Calculated properties

Formula & Space group & Method & Wavelength (dip in reflectance) [nm] & Reflectance (dip in reflectance) [%] \\
\hline
MgSn & C2/m & r2SCAN & 740 & 64 \\
SrMg$_{4}$Au$_{5}$ & P4/mmm & r2SCAN & 630 & 71 \\
Ba2ZnTaO6 & Fm-3m & r2SCAN & 620 & 0.0 \\
CaNiIrP$_{2}$ & I$\bar{4}$m2 & r2SCAN & 430 & 38 \\
Ag$_{3}$Te$_{2}$ & P4mm & r2SCAN+rVV10 & 690 & 15 \\
NbRh$_{6}$In$_{5}$ & Cmmm & r2SCAN & 740 & 51 \\
Sc$_{4}$RhPt$_{2}$Ag & R$\bar{3}$m & r2SCAN & 450 & 22 \\
TiV$_{2}$Co & Immm & r2SCAN & 440 & 55 \\
Ba2RhPdGa6 & R-3m & r2SCAN & 670 & 52 \\
Sc$_{8}$Rh & I4/mmm & r2SCAN & 420 & 35 \\
Ag$_{2}$Zn$_{7}$Ga$_{2}$ & C2/m & r2SCAN & 580 & 74 \\
Mg$_{3}$Pd$_{4}$As & R$\bar{3}$m & r2SCAN & 460 & 43 \\
SrMgAu2 & Pnma & r2SCAN & 480 & 52 \\
ordered Zr$_{0.5}$Ti$_{0.5}$As$_{0.5}$P$_{0.5}$ & P$\bar{6}$m2 & r2SCAN & 430 & 44 \\
Ca$_{2}$Zn$_{3}$Ga$_{5}$ & Ibam & r2SCAN & 450 & 56 \\
LaZrZn$_{4}$ & P6/mmm & r2SCAN & 670 & 49 \\
TiPd$_{5}$Ag$_{2}$ & I4/mmm & r2SCAN & 740 & 61 \\
MnRhGe & Ima2 & r2SCAN & 540 & 46 \\
Y$_{2}$ZnGa$_{3}$ & P3m1 & r2SCAN & 720 & 48 \\
Mg$_{3}$Ru$_{2}$PtSn$_{3}$ & P$\bar{6}$2m & r2SCAN & 480 & 40 \\
molybdenum mononitride & P6$_{3}$/mmc & r2SCAN & 450 & 36 \\
Y$_{4}$GeSeS$_{2}$ & P2/m & r2SCAN & 700 & 24 \\
Ba8IrPt2Au & Cmmm & r2SCAN & 440 & 24 \\
Sc$_{2}$Co & I4/mmm & r2SCAN & 420 & 42 \\
CaYMgGa & F$\bar{4}$3m & r2SCAN & 740 & 50 \\
Ba$_{2}$CuGa$_{7}$ & P$\bar{4}$m2 & r2SCAN & 450 & 55 \\
CaPdZnGe$_{2}$ & I$\bar{4}$m2 & r2SCAN & 700 & 40 \\
Ca$_{2}$AgAl$_{3}$ & P6$_{3}$/mmc & r2SCAN & 630 & 55 \\
Mg$_{4}$CdIn$_{3}$ & P4/mmm & r2SCAN & 720 & 74 \\
LaNi$_{2}$Al$_{10}$ & Cmcm & r2SCAN & 410 & 62 \\
Zn4Ga9Al11 & Cmmm & r2SCAN & 660 & 85 \\
FeCo2Zn & P4/mmm & r2SCAN & 510 & 53 \\